Calculated properties

Q: What does r2SCAN meta-GGA give for AcPdSb [F-43m]?
A: The D_calc is 8.73 g/cm^3, the formation energy ΔE_cp relative to the most competing phases is 98 meV/atom and the cohesive energy per atom is 4.55 eV/atom.

Q: What does r2SCAN meta-GGA give for Cs2TlMoF6 [Fm-3m]?
A: The D_calc is 5.43 g/cm^3, the formation energy ΔE_cp relative to the most competing phases is -21 meV/atom and the cohesive energy per atom is 4.13 eV/atom.
Measurements on it find a density of 5.32 g/cm³ (elpasolite, powder).

Q: What does r²SCAN+U give for NaFeO2 (sodium ferrite) [P6_3mc]?
A: The D_calc is 4.31 g/cm^3 and the formation energy ΔE_cp relative to the most competing phases is 17 meV/atom.
Experiment gives NaFeO2 (phase not stated) a density of 4.05 g/cm³.

Q: What does r²SCAN+D4 give for AcLaMo2N6 [R3]?
A: The D_calc is 8.01 g/cm^3 and the formation energy ΔE_cp relative to the most competing phases is -16 meV/atom.

Task: estimate the r2SCAN meta-GGA result for S2TiV [P-3m1].
Answer: D_calc 4.36 g/cm^3 and cohesive energy per atom 5.22 eV/atom

Task: estimate the r²SCAN+rVV10 result for BeNNa [R-3m].
Answer: D_calc 2.15 g/cm^3, formation energy ΔE_cp relative to the most competing phases 192 meV/atom, cohesive energy per atom 3.85 eV/atom and Fermi-level density of states 0.27 per eV per atom

Q: What does r2SCAN meta-GGA give for MoNaS2 [F-43m]?
A: The D_calc is 4.52 g/cm^3 and the cohesive energy per atom is 4.14 eV/atom.

Q: What does r²SCAN+D3 give for (H3O)MgF3·6H2O [P31c]?
A: The D_calc is 1.66 g/cm^3 and the formation energy ΔE_cp relative to the most competing phases is 21 meV/atom.

Task: estimate the r2SCAN meta-GGA result for Ba3CO5 [C2/c].
Answer: D_calc 5.94 g/cm^3, formation energy ΔE_cp relative to the most competing phases 48 meV/atom and cohesive energy per atom 5.64 eV/atom

Task: estimate the r²SCAN+U result for BaMn2O5Y [P4/nmm].
Answer: D_calc 5.86 g/cm^3 and Fermi-level density of states 0.07 per eV per atom

Q: What does rev-vdW-DF2 give for MgF2 (magnesium difluoride) [P4_2/nmc]?
A: The D_calc is 3.18 g/cm^3.
When MgF2 (P42/mnm) is measured, the density is 3.148 g/cm³ (theoretical density).

Task: estimate the r2SCAN meta-GGA result for FeH6Mg3 [Cmcm].
Answer: D_calc 2.64 g/cm^3, formation energy ΔE_cp relative to the most competing phases 32 meV/atom and cohesive energy per atom 2.64 eV/atom

Q: What does r2SCAN meta-GGA give for Li3LaO [Cmcm]?
A: The D_calc is 2.55 g/cm^3, the cohesive energy per atom is 3.47 eV/atom and the Fermi-level density of states is 0.402 per eV per atom.

Q: What does r²SCAN+U give for ordered Sr1.5Ca0.5MnO4 [P4mm]?
A: The D_calc is 5.13 g/cm^3 and the formation energy ΔE_cp relative to the most competing phases is 9 meV/atom.

Task: estimate the r2SCAN meta-GGA result for CoGeZn [Fddd].
Answer: D_calc 7.93 g/cm^3, formation energy ΔE_cp relative to the most competing phases 65 meV/atom, cohesive energy per atom 3.38 eV/atom and Fermi-level density of states 0.38 per eV per atom

Task: estimate the r²SCAN+rVV10 result for BiKNi2O4 [P4/mmm].
Answer: D_calc 6.90 g/cm^3, formation energy ΔE_cp relative to the most competing phases 221 meV/atom, cohesive energy per atom 4.24 eV/atom and Fermi-level density of states 0.47 per eV per atom

Task: estimate the r2SCAN meta-GGA result for Sr2Cu2CoO2S2 [I4/mmm].
Answer: D_calc 5.42 g/cm^3, formation energy ΔE_cp relative to the most competing phases 74 meV/atom and cohesive energy per atom 4.63 eV/atom

Task: estimate the r2SCAN meta-GGA result for NiPt2Zn [P4/mmm].
Answer: D_calc 15.66 g/cm^3, formation energy ΔE_cp relative to the most competing phases 18 meV/atom, cohesive energy per atom 4.74 eV/atom and Fermi-level density of states 0.54 per eV per atom

Task: estimate the r²SCAN+rVV10 result for KGaCl4 (potassium tetrachlorogallate) [I-4].
Answer: D_calc 2.55 g/cm^3, formation energy ΔE_cp relative to the most competing phases 20 meV/atom and cohesive energy per atom 3.30 eV/atom

Task: estimate the vdW-DF3-opt2 result for DyLiS2 [P-3m1].
Answer: D_calc 4.80 g/cm^3 and formation energy ΔE_cp relative to the most competing phases 56 meV/atom

Task: estimate the r2SCAN meta-GGA result for Cs2Ti3Te6 [P-31m].
Answer: D_calc 5.07 g/cm^3, formation energy ΔE_cp relative to the most competing phases 39 meV/atom, cohesive energy per atom 3.64 eV/atom and Fermi-level density of states 0.44 per eV per atom

Q: What does r2SCAN meta-GGA give for CaCd2Ni2Zn [P6/mmm]?
A: The D_calc is 6.98 g/cm^3, the formation energy ΔE_cp relative to the most competing phases is 103 meV/atom, the cohesive energy per atom is 2.67 eV/atom and the Fermi-level density of states is 0.55 per eV per atom.

Q: What does r2SCAN meta-GGA give for LiFeAs (lithium iron arsenide) [P6_3mc]?
A: The D_calc is 4.90 g/cm^3, the cohesive energy per atom is 3.29 eV/atom and the Fermi-level density of states is 0.37 per eV per atom.

Q: What does r2SCAN meta-GGA give for Li2Mg5Ni3O10 [P-1]?
A: The D_calc is 4.42 g/cm^3, the formation energy ΔE_cp relative to the most competing phases is 37 meV/atom, the cohesive energy per atom is 4.90 eV/atom and the Fermi-level density of states is 0.26 per eV per atom.

Q: What does r2SCAN meta-GGA give for Cl6EuLiRb2 [Fm-3m]?
A: The D_calc is 3.17 g/cm^3 and the cohesive energy per atom is 3.56 eV/atom.

Q: What does r²SCAN+rVV10 give for As3Cu4Mn3 [Cmcm]?
A: The D_calc is 7.44 g/cm^3, the formation energy ΔE_cp relative to the most competing phases is 46 meV/atom, the cohesive energy per atom is 3.84 eV/atom and the Fermi-level density of states is 0.17 per eV per atom.

Q: What does r2SCAN meta-GGA give for Be4Ir4Os2Si5 [Fmmm]?
A: The D_calc is 12.27 g/cm^3, the formation energy ΔE_cp relative to the most competing phases is 196 meV/atom, the cohesive energy per atom is 5.99 eV/atom and the Fermi-level density of states is 0.38 per eV per atom.

Task: estimate the r2SCAN meta-GGA result for Li2NiSi [P4/nmm].
Answer: D_calc 3.45 g/cm^3, formation energy ΔE_cp relative to the most competing phases 4 meV/atom, cohesive energy per atom 3.49 eV/atom and Fermi-level density of states 0.37 per eV per atom

Q: What does r2SCAN meta-GGA give for Cu2S4Sn [I-4]?
A: The D_calc is 4.25 g/cm^3, the cohesive energy per atom is 3.54 eV/atom and the Fermi-level density of states is 0.842 per eV per atom.

Task: estimate the r²SCAN+U result for CoO7S2 [C2].
Answer: D_calc 3.21 g/cm^3

Q: What does r2SCAN meta-GGA give for Ni5Be2Al [P4/mmm]?
A: The D_calc is 7.16 g/cm^3, the formation energy ΔE_cp relative to the most competing phases is 16 meV/atom, the cohesive energy per atom is 4.73 eV/atom and the Fermi-level density of states is 0.61 per eV per atom.

Task: estimate the r2SCAN meta-GGA result for Fe4HfLiN5 [Cm].
Answer: D_calc 6.45 g/cm^3, formation energy ΔE_cp relative to the most competing phases 84 meV/atom and cohesive energy per atom 5.13 eV/atom